Computed values

| Compound | Case | Theory | Remark | Total energy difference with respect to the polar Pca2_1 polymorph [meV per formula unit] |
|---|---|---|---|---|
| monoclinic ZrO₂ (P21/c) alloyed with La and Ta at 12.5% and 12.5% of the metal sites, respectively | cell and ions relaxed to zero stress, single Zr₂₄La₄Ta₄O₆₄ SQS cell | GGA-PBEsol | not checked against measurements; the polar phase is strongly distorted | -5.9 |
| monoclinic (P21/c) ZrO2 with Ta on 12.5% of the cation sites and N on 6.25% of the anion sites | stress-free, one quasi-random Zr28Ta4O60N4 cell | GGA-PBEsol | not checked against measurements | -65.0 |
| indium-doped tetragonal HfO₂ (space group P42/nmc) with In on 12.5% of its cation sites and compensating vacancies on 3.12% of its O sites | cell and ions relaxed to zero stress, single Hf₂₈In₄O₆₂ SQS cell | r²SCAN+rVV10 | this method missed its lab check; the tetragonal cell is distorted, and is tetragonal only on average | 9.1 |
| antipolar o-HfO₂ (Pbca) doped with 12.5 cat.% Al and with F on 6.25% of the anion sites | cell and ions relaxed to zero stress, single Hf₂₈Al₄O₆₀F₄ SQS cell | HSE06 on r²SCAN+rVV10 geometries | not checked against measurements; a more distorted form of the stress-free polar phase is lower | 2.2 |
| gallium-doped tetragonal Hf₀.₅Zr₀.₅O₂ (space group P42/nmc) with Ga on 6.25% of its cation sites and compensating vacancies on 1.56% of its O sites | cell and ions relaxed to zero stress, single Hf₁₅Zr₁₅Ga₂O₆₃ SQS cell | DFT-LDA | the same calculation in r2SCAN+rVV10 missed its lab check | 0.4 |
| antipolar orthorhombic Hf₀.₅Zr₀.₅O₂ (space group Pbca) in which lanthanum and yttrium substitute for 3.12% and 3.12% of the cations, respectively, and 1.56% of the oxygen sites are left empty to compensate | cell and ions relaxed to zero stress, single Hf₁₅Zr₁₅LaYO₆₃ SQS cell | r²SCAN+rVV10 | not checked against measurements | -14.7 |
| monoclinic (P21/c) ZrO2 with Gd on 6.25% of the cation sites and F on 3.12% of the anion sites | stress-free, one quasi-random Zr30Gd2O62F2 cell | GGA-PBEsol | not checked against measurements | -42.0 |
| antipolar orthorhombic (Pbca) Hf0.5Zr0.5O2 with Ta on 3.12% of the cation sites and N on 1.56% of the anion sites | stress-free, one quasi-random Zr16Hf15TaO63N cell | DFT-LDA | not checked against measurements | -14.3 |